First-principles data

tetragonal Fe4Pt in #87 by MS2 (remark: doubtful: it includes the strain energy of another functional's geometry) => E_f -0.11 eV per atom
CrRu2Ni9 in P4/mmm by HSE => E_f -0.04 eV per atom
monoclinic Ta2MoAl7Co in #8 by PET-OMat-S (machine-learned potential) => E_f -0.25 eV per atom
tetragonal USbTe in #129 by PET-OMat-S (machine-learned potential) => E_f -0.55 eV per atom
trigonal ordered GaP0.375Sb0.625 in #156 by GGA-PBEsol => E_f -0.14 eV per atom
hexagonal NbNi7 in #187 by DFT-LDA (remark: doubtful: it includes the strain energy of another functional's geometry) => E_f -0.13 eV per atom
orthorhombic Sn3InO in #63 by r²SCAN => E_f -0.17 eV per atom
GaSb3P3As in Pm by GGA-PBEsol => E_f 0.03 eV per atom